First-principles data

| formula | space group | system | theory | remark | result |
|---|---|---|---|---|---|
| XeF<sub>2</sub>/a-SiO<sub>2</sub> (dried surface, strained exposed Si, 1.4 free OH nm⁻²) | - | coverage 0.69 × 10¹⁴ cm⁻², molecular state | r2SCAN+rVV10 | one small patch, and a learned potential made the glass; the surface is metastable, as it has a lower form; at best metastable, as a reacted form is lower in r2SCAN+rVV10 | minimum F-Si distance between adsorbate F and surface Si 1.78 angstrom; largest change in d(Xe–F) from the free to the adsorbed molecule 0.203 angstrom |
| Si–Si bond oxidation by HO<sub>2</sub>⁻ in water at a SiH<sub>2</sub>-Si edge site of the H-capped Si10 cage cluster modeling Si(100) | - | with 3 extra water molecules treated explicitly, 1 mol L⁻¹ etchant, oxidation via a multistep mechanism | LC-ωPBE-D3(BJ)/SMD//B3LYP-D4 | this method missed its lab check; the change with temperature is unreliable | log10 of the Eyring rate constant per bond (s⁻¹) at 80 °C and 1 M etchant 0.8 |
| gaseous HI | - | 10 Pa in 100 Pa of N2 | unimolecular rate theory on ωB97M-V//PBE0-D3(BJ) | this method missed its lab check on main-group rates | log10 of the upper limit to the total single-step unimolecular decomposition rate in s⁻¹ at 100 °C -32.4; log10 of the upper limit to the total single-step unimolecular decomposition rate in s⁻¹ at 200 °C -24.1; log10 of the upper limit to the total single-step unimolecular decomposition rate in s⁻¹ at 300 °C -18.8; log10 of the upper limit to the total single-step unimolecular decomposition rate in s⁻¹ at 400 °C -15.0 |
| heavily doped InGaZnO<sub>4</sub> (R3m) in which 3.1×10²¹ magnesium atoms per cm³ replace 25% of the zinc atoms | - | gallium and zinc occupying different crystal layers, neutral dopant superlattice, r2SCAN cell parameters of the undoped host, SOC excluded | HSE06 on r2SCAN geometries | not checked against measurements | conduction band velocity normalized to the undoped band's at the level one electron per dopant would reach (corrected for the dopant array's band folding) 1; spectral weight of the unfolded conduction band at the level corresponding to one electron per dopant 99 %; Mg character of the CB (at E<sub>F</sub> for 1 e⁻ per dopant) 0.5 %; site-projected conduction-band weight (replaced atom, before doping, at the level reached with one electron per dopant) 2.0 % |
| RuAl(110) (clean surface) | - | surface Ru atom (bonded to 6 Al and 4 Ru, and to O of the adsorbate; level with the adsorbate-free surface's top heavy atom; one of 4 alike) beside reacted H2O2 (split into 2 × OH (on Al and Ru)), coverage = 1.00/nm2 | r2SCAN ΔSCF on r2SCAN+rVV10 geometries | its lab check passed, but had no case like this; other products may be lower | ruthenium 3d5/2 core-electron binding energy shift (ΔCEBE) from the same level in the substrate -0.01 eV; ΔBE_initial(Ru 3d5/2) vs. substrate peak 0.11 eV; core-hole screening contribution to the Ru 3d5/2 BE shift relative to the substrate signal -0.12 eV |
| anatase (TiO<sub>2</sub>) | - | sulfur substituting for oxygen (S<sub>O</sub>), optimal growth conditions for doping, S at -0.67 eV and O at -3.44 eV on a chemical-potential scale where the pure elements are 0 | r2SCAN with HSE06 band edges | an unsure finite-size correction; not checked against measurements | E<sub>f</sub>(q = +6, E<sub>F</sub> = E<sub>VBM</sub>) -12.10 eV |
| formation of cyclo[C(CH<sub>2</sub>CH<sub>3</sub>)(SiI)CHCHCHCH]* and I* from cyclo[C(CH<sub>2</sub>CH<sub>3</sub>)(SiI<sub>2</sub>)CHCHCHCH]* on the Si termination of IrSi(011) (lattice constants b < a < c) | - | - | RPBE//rev-vdW-DF2 | not checked against measurements | Δ<sub>r</sub>E for separately adsorbed species -0.33 eV |
| gas-phase reaction ReEt(CO)5 → Re(CO)5 + Et | - | - | PBE0-D3(BJ) | - | enthalpy of bond dissociation at 298 K 199.6 kJ mol⁻¹; ΔS(298 K, 1 bar) for the reaction 177 J/(mol K) |
| GaN | P6<sub>3</sub>mc | B_Ga at the (0001) I2 stacking fault, charge state 0 | PBEsol on r2SCAN geometries | not checked against measurements | ΔE<sub>seg</sub> (site adjacent to the fault plane, nearest position, negative = segregation favored) -0.010 eV; E<sub>seg</sub> at the most stable site near the fault, negative for binding -0.021 eV |
| the gas-phase reaction Sc2Br6 → 2 ScBr3 | - | - | rev-vdW-DF2//PBE0-D3(BJ) | not checked against measurements | enthalpy of dissociation at 298 K 180.5 kJ mol⁻¹ |
| amorphous In-Ga oxide (In:Ga = 1:1) | - | Ga atom (bonded to 4 O; 3.60 Å from the defect) at an O vacancy holding one H (charge -1; as H on metal; the missing O was bonded to 3 In and 1 Ga; nearest metals In at 2.0 Å, Ga at 2.1 Å, In at 2.2 Å, In at 2.4 Å and Ga at 3.2 Å) | DFT-r2SCAN | not checked against measurements; a learned potential made the glass; it may ionize in a larger cell; metals trap two of the electrons, and in HSE06 such forms are almost never as stable as charge +1; without the cell's charged background, about 0.2 eV higher per unit of positive charge; with the core hole its sign may differ | initial-state Ga 1s core-level binding energy shift relative to the Ga average in the defect-free film 0.05 eV; initial-state Ga 1s core-level shift (CLS) from the same atom's binding energy in the pristine structure -0.07 eV |
| SiC | F-43m | in shear on (111) along [-1-12], other stresses relaxed | DFT-PBEsol | - | true shear stress at a shear strain of 21% 38.2 GPa; true shear stress at a shear strain of 24.5% 43.5 GPa; true shear stress at a shear strain of 28% 47.1 GPa; true shear stress at a shear strain of 29.8% 48.1 GPa; true shear stress at a shear strain of 31.5% 47.4 GPa; true shear stress at a shear strain of 35% 41.8 GPa |
| the reaction CH3* → CH2* + H* on Mo(110) | - | - | harmonic transition-state theory on RPBE//rev-vdW-DF2 | - | log10 k<sub>f</sub>(200 °C) in s⁻¹ 7.2; log10 k<sub>f</sub>(300 °C) in s⁻¹ 8.2; log10 k<sub>f</sub>(400 °C) in s⁻¹ 9.0; log10 of the reverse rate coefficient in s⁻¹ per surface site at 300 °C, for unit coverages of the reacting species 4.7 |
| Pb2ZrTiO6 | R3m | W on Pb's site, on the 3a site with 9 O neighbours at a mean 2.77 Å | DD-RSH-CAM | a charge may not be stable | zero-phonon energy for hole capture at a centre of charge +3 2.80 eV; d<sub>FC</sub> (hole capture, initial charge state +3) 1.49 eV; vertical emission energy for radiative hole capture by the +3 state 1.30 eV; FWHM at 300 K of the luminescence from hole capture by a centre of charge +3 0.77 eV |
| amorphous In-Ga-Zn-O (In:Ga:Zn = 3:1:2) | - | O atom (bonded to 2 In and 1 Ga at 1.85 to 2.08 Å), defect-free quenched configuration #5 | LAK on r2SCAN geometries | such values missed their lab check; a learned potential made the glass | ¹⁷O C_Q 4.49 MHz |
| Nb<sub>2</sub>O<sub>5</sub> in non-crystalline form | - | reaction Nb-O + H2O → Nb-OH + H-O of one molecule with one Nb-O bond, at a typical Nb–O–Nb linkage of 163°, breaking bond 2 Å, target Nb bonded to 6 O, leaving O to 2 Nb | r2SCAN+rVV10 | a learned potential made the glass; other bonds change too; rough, as the saddle's unstable mode wasn't resolved; the attacked bond doesn't fully break | change in zero-point energy from the isolated gas molecule and empty glass to the transition state 0.08 eV |